- wurtzite-type GaN with zinc substituted on 16.7% and hafnium on 16.7% of the cation sites, film orientation (0001), -2% biaxial strain, Ga32Zn8Hf8N48 simulation cell, one quasi-random structure: r2SCAN meta-GGA (remark: not checked against measurements) ε⊥^S (static, E ⊥ c) 10.39, κ33 (static, fixed strain) 12.22
- scission of surface-bound CCHCCHCHCC into surface-bound CCHCHCCHC and a carbon adatom on Ru(0001): RPBE//rev-vdW-DF2 (remark: not checked against measurements) reaction energy for separately adsorbed reactants and products -0.66 eV
- gas-phase reaction SiCl3(NEt2) → SiCl3(NHEt) + C2H4: CCSD(T)//PBE0-D3(BJ) (remark: not checked against measurements) ΔH(298 K) of reaction 72.4 kJ/mol
- one Cl atom replacing one O atom in amorphous In-Zn oxide (In:Zn atomic ratio 1:2), O site originally coordinated by three Zn at 1.92, 1.99 and 2.08 Å and one In at 2.10 Å: DD-PBE0 (remark: a learned potential made the glass; not checked against measurements; one site in one model) ΔE_rxn of O vacancy filling (½Cl2 reference, charge 0 → +1, EF = EC, negative when favored) -1.10 eV, ΔE_rxn of O vacancy filling (½Cl2 reference, charge +2 → +1, EF = EC, negative when favored) -1.38 eV
- single oxygen solute atom on a substitutional site 2.2 Å below the (110) surface of tantalum, relaxed O position: off-site: BEEF-vdW on rescaled rev-vdW-DF2 geometries (remark: the same calculation in rev-vdW-DF2 missed its lab check on pure metals) energy to replace one tantalum atom with oxygen, using gaseous H2O minus H2 as the source and solid tantalum as the sink 0.87 eV, E_segr from a like site at 4.6 Å depth to this site (negative if exothermic) 0.09 eV
- breaking of the Si-N bond of the SiN_x model cluster Si(NH2)2(OH)-NHSiH3 by the HF/H3O⁺ pair in water, 3 additional explicit water molecules, 1 M preassociated etchant, associative pathway: PBE0-D3(BJ)/SMD//B3LYP-D4 (remark: this method missed its lab check; probably overstates the barrier, as another protonated group would leave first; ωB97M-V's Si-N barriers are far below those from measured etch rates) Gibbs free energy barrier at 25 °C (largest rise from the reactants or any preceding minimum) 34.2 kJ/mol, log10 of the per-bond transition state theory rate in s⁻¹ at 25 °C with 1 M preformed etchant complex 6.8
- low-density a-InGaZnO4 model with ρ = 5.53 g·cm⁻³, H atom (of a hydroxyl; nearest O at 0.968 and 2.38 Å; its O has Ga at 1.95 Å (which has 4 O), Zn at 2.07 Å (5 O), Zn at 2.36 Å (5 O)) at interstitial H (charge +1; as a hydroxyl; nearest metals Ga at 2.3 Å, Zn at 2.6 Å, Zn at 2.9 Å, Zn at 3.6 Å and Zn at 3.6 Å): LAK on r²SCAN geometries (remark: such values missed their lab check, which had only other elements; a learned potential made the glass; includes a lasting rearrangement of the glass) nuclear quadrupole coupling constant C_Q of ²H 0.298 MHz, asymmetry parameter of the nuclear quadrupole interaction 0.03
- reaction Ir(hfac)(CO)2* + H* → Ir(CO)2* + Hhfac* on Ir(111), Hhfac: hexafluoroacetylacetone (enol), hfac: hexafluoroacetylacetonate: rev-vdW-DF2 (remark: this method missed its lab check; the saddle is only one stage's, and another may be higher; DFT didn't follow the whole path) activation barrier from reactants adsorbed at infinite separation 1.01 eV
- ligand-exchange pathway from Ti(CH3)Cl3 + SiH2Cl2 to TiCl4 + SiH2ClCH3 in the gas phase: PBE0-D3(BJ)//ωB97X-D3(BJ) (remark: not checked against measurements) molar reaction enthalpy ΔrH at T = 298 K -70.5 kJ/mol
- otherwise Cl-terminated Si(001)-(2×1), reaction H2O(g) → OH* + H* (dissociative adsorption) at the two atoms of one dimer (bare Si and bare Si), in-plane supercell area of 2.36 nm²: HSE06-D3(BJ)//r²SCAN+rVV10 (remark: not checked against measurements) initial-state adsorption energy ΔE_ads (negative if energetically favourable) -1.16 eV, reaction energy ΔE (separated reactants → product) -2.77 eV
- MeSH adsorbed on bare RuO2(110), undissociated, 0.85 molecules/nm²: vdW-DF2 (remark: at best metastable, as a reacted form is lower in r2SCAN+rVV10) shortest S-Ru bond length between adsorbate and surface 2.53 angstrom
- hydroxylated (-111) surface of monoclinic ZrO2, with 4.5 bridging OH groups per nm², reaction O-H* + MoOF4 → O-MoF4(OH)*, A = 1.33 nm² per cell: r²SCAN+rVV10 (remark: not checked against measurements; other bonds change too) ΔE_rxn (separated reactants → adsorbed products) -2.81 eV
- AlIr (Pm-3m), freestanding 0.43 nm (111) film, conduction along [10-1] at 300 K, 5 layers of atoms, each face ending in aluminum: r2SCAN meta-GGA (remark: not checked against measurements) ballistic conductance per unit width at E − EF = -0.2 eV 5.14 G₀/nm, ballistic conductance per unit width at E − EF = -0.1 eV 4.87 G₀/nm, ballistic conductance per unit width at E − EF = +0.1 eV 3.08 G₀/nm, ballistic conductance per unit width at E − EF = +0.2 eV 2.87 G₀/nm
- an isolated pair of neutral Ar and Te atoms, lowest electronic state found: scalar-relativistic r²SCAN ε_HOMO(R = 3.25 Å) -5.41 eV, ε_HOMO(R = 3.5 Å) -5.44 eV
- gaseous TiF(NMe2), name: (dimethylamido)fluorotitanium: CCSD(T)//ωB97X-D3(BJ) (remark: not checked against measurements; spin-contaminated) EA_v 0.62 eV, adiabatic electron affinity (EA_a) 0.71 eV, VDE (anion) 0.75 eV
- Ni substituting for Al at the coincidence interface of NiAl(110) with two sheets of graphene, one antisite atom per 1.04 nm², matched at 9:20 surface cells, rotated by 30°, graphene strained by 0.8% and -1.2%: r²SCAN+rVV10 (remark: the same calculation in r2SCAN missed its lab check; an idealized interface, with no sites tried inside the graphene) Rice–Wang ΔW_sep per antisite atom (NiAl fracture surface, < 0 embrittling) 0.00 eV, ΔW_sep/A, antisite atom on the NiAl fracture surface 0.00 J m⁻²
- gas-phase dissociative ionization e⁻ + AsH2(OtBu) → AsH(OtBu) + H⁺ + 2 e⁻: r²SCAN-D4//ωB97X-D3(BJ) (remark: not checked against measurements) thermodynamic threshold (T = 0 K) 16.40 eV
- hydroxylated α-quartz SiO2(0001) (9.7 geminal OH/nm²), Al atom (bonded to 3 Cl, and to O of the surface) of intact adsorbed AlCl3, adsorbate coverage of 0.70 per nm²: PBEsol ΔSCF on r²SCAN+rVV10 geometries (remark: not checked against measurements) Al 2p3/2 chemical shift referenced to the aluminum atom bonded to 3 Cl in the free AlCl3 molecule -1.84 eV
- dissociation of adsorbed TiI4 into adsorbed TiI3 and I on the N/Ti-terminated TiN(100) surface: r²SCAN+rVV10//rev-vdW-DF2 (remark: the same calculation in rev-vdW-DF2 missed its lab check; DFT didn't follow the whole path) energy of the activated complex relative to the reactant in the gas phase -2.60 eV
- Ge(100)-(2×1), with one Br on each dimer atom, etch step (*Ge)GeBr3 → *GeBr + GeBr2(g) (GeBr2 leaving; once the site has reacted with 2 Br2), 1.28 nm² cell: RPBE//r²SCAN+rVV10 (remark: r2SCAN+rVV10 missed its lab check on barriers; includes the strain of a crowded layer; may include the relief of strain in an etched pit; other bonds change too) ΔE‡_rev (adsorbed products → TS) 1.78 eV
- the gas-phase dissociation In(O2CH) → In + O2CH: PBE0-D3(BJ)//ωB97X-D3(BJ) (remark: not checked against measurements) bond strength (BDE, 0 K) 4.30 eV
- zinc-blende GeSi (F-43m), Ag-on-Si substitution: DD-RSH-CAM emission linewidth at room temperature for hole capture by the -1 charge state 0.20 eV
- antiparallel PtSe2 homobilayer with the stacking sequence AbC AcB, under +2% biaxial strain, stacking listed bottom to top, anions in uppercase: rev-vdW-DF2 with spin-orbit coupling (remark: not checked against measurements) E_VBM − E_vac (top-side vacuum, k at 0.21 of Γ→K) -5.160 eV, contribution of layer 1 from the bottom to the valence band maximum 53 %, contribution of layer 2 from the bottom to the valence band maximum 47 %, conduction band minimum (CBM) relative to the top-side vacuum level, at 0.50 of the way from Γ to M -4.809 eV, CBM weight on layer 1 from the bottom 44 %, CBM weight on layer 2 from the bottom 56 %
- amorphous InGaZnO_x (In/Ga/Zn molar ratio 2/1/2), In atom (with a share of the trapped electrons; neighbours O at 2.14, 2.15, 2.20 and 2.34 Å; nearest metal Ga at 2.69 Å; 1.87 Å from the defect) at an O vacancy holding one H (charge -1; as H on metal; the missing O was bonded to 1 In, 1 Ga and 2 Zn; nearest metals Ga at 1.5 Å, In at 1.9 Å, Zn at 2.2 Å, In at 3.0 Å and In at 3.6 Å): LAK ΔSCF on r²SCAN geometries (remark: not checked against measurements; a learned potential made the glass; metals trap two of the electrons, and in HSE06 such forms are almost never as stable as charge +1; without the cell's charged background, about 0.2 eV higher per unit of positive charge) In 3d core-level binding energy shift relative to the In average in the defect-free film -0.23 eV